Computed values

compound & symmetry & system & theory & remark & result \\
\hline
monoclinic RuSiTe4 & #14 & superlattice with 1/1 periodicity & MS2 & - & average DOS within approximately ±0.4 eV of the Fermi level 0.390 states/eV per atom \\
BaSrGa6Al2 & Pmn21 & 2 + 2 superlattice & r²SCAN & - & average DOS within approximately ±0.4 eV of the Fermi level 0.257 states/eV per atom \\
rhombohedral Ti3Ta3Ge2 & #155 & superlattice with 1/1 periodicity & rSCAN & - & average DOS within approximately ±0.4 eV of the Fermi level 1.164 states/eV per atom \\
tetragonal Ag2PdCdY4 & #123 & superlattice with 1/1 periodicity & SCAN & - & average DOS within approximately ±0.4 eV of the Fermi level 0.621 states/eV per atom \\
tetragonal Co3PtZr2Ge4 & #115 & - & r²SCAN & - & average DOS within approximately ±0.4 eV of the Fermi level 0.507 states/eV per atom \\
Fe2MnPt & P-6m2 & - & PBEsol & - & average DOS within approximately ±0.4 eV of the Fermi level 1.200 states/eV per atom; spin polarization near the Fermi level -8.60 %; highest spin moment of any atom 2.880 Bohr magnetons \\
orthorhombic W2C3 & #63 & - & r²SCAN & - & average DOS within approximately ±0.4 eV of the Fermi level 0.318 states/eV per atom \\
orthorhombic Al2Os & #62 & - & PBEsol & - & average DOS within approximately ±0.4 eV of the Fermi level 0.365 states/eV per atom \\
rhombohedral Y5C & #166 & - & r²SCAN & - & average DOS within approximately ±0.4 eV of the Fermi level 1.157 states/eV per atom \\
tetragonal NiPtPdTa & #123 & superlattice with 2/2 periodicity & r²SCAN & - & average DOS within approximately ±0.4 eV of the Fermi level 0.443 states/eV per atom \\
Sc2HfTiRu2Co2 & P4mm & 1 + 1 superlattice & TM & - & average DOS within approximately ±0.4 eV of the Fermi level 0.399 states/eV per atom; spin polarization near the Fermi level 30.46 %; highest spin moment of any atom 0.832 Bohr magnetons \\
monoclinic Ni2PtCuCo2Si6 & #6 & superlattice with 1/1 periodicity & MS2 & - & average DOS within approximately ±0.4 eV of the Fermi level 0.452 states/eV per atom \\
hexagonal Au2SrBaSi2 & #187 & superlattice with 1/1 periodicity & PBEsol & - & average DOS within approximately ±0.4 eV of the Fermi level 0.611 states/eV per atom \\
Cu3AsSe2S2 & Cmm2 & 1 + 1 superlattice & mTASK & - & average DOS within approximately ±0.4 eV of the Fermi level 0.342 states/eV per atom \\
tetragonal CuAuPtFe & #119 & - & r2SCAN+rVV10 & - & average DOS within approximately ±0.4 eV of the Fermi level 0.585 states/eV per atom; spin polarization near the Fermi level -62.83 %; highest spin moment of any atom 3.393 Bohr magnetons \\
NaPoSeS & P2/c & 2 + 2 superlattice & HSE06 & doubtful & average DOS within approximately ±0.4 eV of the Fermi level 0.186 states/eV per atom \\
HfCu & P4/nmm & - & PBEsol+SOC & - & average DOS within approximately ±0.4 eV of the Fermi level 0.533 states/eV per atom \\
HfZrTi2N4 & P2/m & - & PBEsol & - & average DOS within approximately ±0.4 eV of the Fermi level 0.382 states/eV per atom \\
cubic CdMo3 & #223 & - & OFR2 & doubtful: the average over energy may be far from the value at the Fermi level itself, and can even change the other way & average DOS within approximately ±0.4 eV of the Fermi level 0.657 states/eV per atom \\
Y3ZrIr2Rh2 & P4mm & 2 + 2 superlattice & optB88-vdW & - & average DOS within approximately ±0.4 eV of the Fermi level 0.542 states/eV per atom \\
hexagonal Ga2ZnMgTi2 & #187 & superlattice with 1/1 periodicity & r²SCAN & - & average DOS within approximately ±0.4 eV of the Fermi level 0.496 states/eV per atom; G_VRH 73.47 GPa; Young's modulus (Voigt–Reuss–Hill average) 178.5 GPa; Poisson's ratio (Voigt–Reuss–Hill average) 0.215; polycrystalline P-wave velocity 6.001 km s⁻¹; transverse wave speed c_T in a polycrystalline solid 3.616 km s⁻¹ \\
tetragonal Pt2Fe4NbTa & #123 & superlattice with 1/1 periodicity & MGGAC & - & average DOS within approximately ±0.4 eV of the Fermi level 0.558 states/eV per atom; spin polarization near the Fermi level -62.51 %; highest spin moment of any atom 2.106 Bohr magnetons \\
orthorhombic Al10IrCu & #47 & superlattice with 1/1 periodicity & PBEsol & - & average DOS within approximately ±0.4 eV of the Fermi level 0.340 states/eV per atom \\
tetragonal GaZnRu2Cr & #123 & superlattice with 1/1 periodicity & AM05 & - & average DOS within approximately ±0.4 eV of the Fermi level 0.611 states/eV per atom; spin polarization near the Fermi level 47.96 %; highest spin moment of any atom 1.578 Bohr magnetons \\